According to DFT-r2SCAN, Y2RuAuC in P4/mmm has a shear modulus of 59.6 GPa, a Young's modulus of 154 GPa, a Poisson ratio of 0.30, a density of 8.48 g/cm³, a hydrostatic bulk modulus of 120 GPa and a universal anisotropy index of 1.8.
At the DFT-r2SCAN level, YZn4Si2 in Cmmm shows a states at the Fermi level of 0.25 per eV per atom.
According to r²SCAN shifted to the HSE06 gap, LaNd3Al4O12 in R32 has a refractive index at long wavelengths of 2.00, an electronic permittivity of 3.99, a refractive index at 589 nm of 2.03, a birefringence at long wavelengths of 0.026, a birefringence at 589 nm of 0.027 and a Abbe number of 49.
According to DFT-r2SCAN, ScIrSb in F-43m has a shear modulus of 56.1 GPa, a Young's modulus of 148 GPa, a Poisson ratio of 0.32, a density of 9.49 g/cm³, a hydrostatic bulk modulus of 136 GPa and a universal anisotropy index of 0.01.